Compound	Symmetry	Functional	Shear modulus (Hill average) [GPa]	Young's modulus (Hill average) [GPa]	Poisson's ratio (Hill average)
SnPtSSe3	Pm	MACE-MPA-0+D3(BJ) (machine-learned potential)	21.12	54.40	0.288